We ran DFT-HSE06 on interstitial H near the interface of pseudomorphic Ge on Si(001) (5.8 Å into the Ge from interface 1, bonded to 2 Ge at charge +1, bonded to 1 Ge at charge -1) (remark: one site in one model; this method missed its lab check) and found that its defect level (+1/-1) above E_V of germanium is 0.00 eV, its trap level depth E_c − E_t for the +1/-1 transition, relative to E_c of germanium is 0.45 eV, its defect level (+1/-1) above E_V of silicon is 0.96 eV and its trap level depth E_c − E_t for the +1/-1 transition, relative to E_c of silicon is 0.17 eV. We ran DFT-HSE06 on interstitial H near the GeO2/Ge(110) interface (4.8 Å inside a-GeO2 from interface 2, O coordination number 1 (q = +1) and 1 (q = -1)) (remark: one site in one model; one charge is only metastable; the H stays a proton, with its electrons on the stack's own atoms; its depth differs with its charge; this method missed its lab check) and found that its defect level (+1/0) above E_V of germanium is 1.32 eV, its trap level depth E_c − E_t for the +1/0 transition, relative to E_c of germanium is -0.66 eV, its thermodynamic transition level ε(+1/0) relative to the valence band maximum of amorphous GeO2 is 4.65 eV, its CTL (+1/0) depth below the a-GeO2 CBM is 0.54 eV, its defect level (+1/-1) above E_V of germanium is 0.90 eV and its trap level depth E_c − E_t for the +1/-1 transition, relative to E_c of germanium is -0.23 eV.